Simulation summary

| Formula | Symmetry | Case | Method | Remark | Surface energy [J/m²] |
|---|---|---|---|---|---|
| CdGeN2 | P3m1 | (11-20) surface, 8.2 Å film | DFT (PBEsol) | - | 0.7 |
| (001) InTaS₂Se₂ surface | P2₁/c | 6.3 Å thick film | DFT (PBE) | doubtful: it includes the strain energy of another functional's geometry | 0.1 |
| (010) Ga₃Al₂AsSb₄ surface | Cm | 4.3 Å thick film | DFT (PBEsol) | - | 0.5 |
| (11-20) layered hexagonal AlN surface | P6₃/mmc | 5.0 Å thick film | r2SCAN+D3(BJ) | - | 2.5 |